{"formula": "oxygen interstitial defect in amorphous In-Ga-Zn oxide of metal composition In:Ga:Zn = 3:1:2", "case": "at a site where it rests at charge 0 as a peroxide ion, with O bonded to Zn at 1.99 Å, In at 2.29 Å, In at 2.36 Å, and O bonded to In at 2.15 Å, In at 2.48 Å", "xc": "DD-PBE0", "remark": "a learned potential made the glass; not checked against measurements, and a related check on crystals missed; a single hole may be bound too weakly; one site in one model", "effective correlation energy U [eV]": -0.57}
{"formula": "amorphous oxide with a metal composition of In:Ga:Zn = 3:2:1", "case": "O atom (bonded to 2 In and 1 Zn; 3.50 Å from the defect) at interstitial H (charge -1; as a hydroxyl; nearest metals Zn at 2.2 Å, Zn at 2.4 Å, Zn at 2.5 Å, In at 3.0 Å and In at 3.1 Å)", "xc": "r2SCAN meta-GGA", "remark": "such values missed their lab check; a learned potential made the glass; the structure isn't a minimum in HSE06; it may ionize in a larger cell; metals trap two of the electrons, and in HSE06 such forms are almost never as stable as charge +1", "quadrupole coupling C_Q of ¹⁷O [MHz]": 5.39, "field-gradient asymmetry η": 0.28}
{"formula": "gallium interstitial in amorphous Ta50N32O18", "case": "relaxed from the largest voids, mean over sites", "xc": "r2SCAN meta-GGA", "remark": "this method missed its lab check; a learned potential made the glass; a lower path may be missing; single hops understate the barrier to diffusion", "barrier of the easiest single hop [eV]": 1.68, "solution energy at the easiest hop's saddle (against bulk Ga) [eV]": 2.40}
{"formula": "CH4 on Cu(100)-c(2×2)-Cl (0.5 ML Cl in fourfold hollows)", "case": "coverage 0.99 per nm², intact", "xc": "r2SCAN+rVV10", "shortest nonbonded distance from adsorbate H to surface Cl [Å]": 3.02, "largest change in C-H bond length on adsorption [Å]": 0.001}